(111)-oriented TeV₃ surface [No. 223], top layer a half-occupied layer of V, then Te; DFT-r2SCAN; work function: 3.80 eV
(11-1)-oriented As₃CuSn₂ surface [No. 9], top layer a half-occupied layer of CuSn, then 2 As; r²SCAN+rVV10; work function: 4.70 eV
(11-20)-oriented Se₄Ti₃ surface [No. 176], top layer a half-occupied layer of Se, then Ti; DFT-r2SCAN; work function: 4.59 eV
(001)-oriented CCrGeMn₂ surface [No. 140], top layer C, then 2 Mn; DFT-r2SCAN; work function: 4.51 eV
(001)-oriented Bi₂LaRh₂ surface [No. 11], top layer a half-occupied layer of La, then Rh; DFT-r2SCAN; work function: 2.12 eV
(001)-oriented AuGePd₅ surface [No. 123], top layer PdAu, then 2 Pd; DFT-r2SCAN; work function: 5.25 eV
(100)-oriented BaMn₃O₆ surface [No. 12], top layer 0.5 Ba (out of BaMnO), then 2 O; DFT-r2SCAN; work function: 1.87 eV
(0001)-oriented shandite Co₃S₂Sn₂ surface, top layer a half-occupied layer of Sn, then S; DFT-r2SCAN; work function: 4.93 eV